Calculated properties

[r2SCAN+rVV10] borosilicate glass with an atomic ratio B:Si = 4:15 (modeled as Si₃₀B₈O₇₂), reaction B-O + H2 → B-H + H-O of one molecule with one B-O bond, at the top of the reaction barrier for one typical bond of 1.37 Å, first shell of 3 O around the attacked B and 1 B + 1 Si around the departing O, whose bond angle is 118° (remark: the glass is a bond-switching model; the attacked bond doesn't fully break): net charge on the attacked B by Bader partitioning = 2.35 e, Bader effective charge of the departing O atom = -1.54 e, net atomic charge of the molecule's attacking H from Bader analysis = -0.56 e, net atomic charge of the transferred H from Bader analysis = 0.56 e
[r2SCAN+rVV10] borophosphosilicate glass (Si₂₈B₆P₄O₇₅, B:P:Si = 3:2:14), reaction B-O + H2S → B-SH + H-O of one molecule with one B-O bond, at one 1.38 Å bond picked as typical, with the attacked B bonded to 3 O, and the leaving O to 1 B and 1 P at an angle of 142° to the bond, before the molecule comes (remark: the glass is a bond-switching model): net charge on the attacked B by Bader partitioning = 2.43 e, Bader effective charge of the departing O atom = -1.59 e